{"formula": "cubic Y2O3", "sg": "Ia-3", "case": "Sn on Y's site, on the Y site with 6 O neighbours at a mean 2.28 Å, net spin 0 μB at charge -1 and 1 μB at charge -2", "xc": "r²SCAN", "remark": "one charge is never the lowest (negative U); the host also self-traps holes; from an extrapolated curve; such barriers missed their lab check, and real ones can be far lower", "Marcus hole-capture barrier, q = -2 [eV]": 2.34}
{"formula": "monoclinic ZrO2", "case": "Zn dopant on a Zr site (Zn_Zr), net spin 2 μB at charge +2 and 1 μB at charge +1", "xc": "HSE06", "remark": "the same atoms are lower as another defect; one charge is never the lowest (negative U); from an extrapolated curve; such barriers missed their lab check, and real ones can be far lower", "Marcus-theory energy barrier to electron capture, initial charge +2 [eV]": 2.21}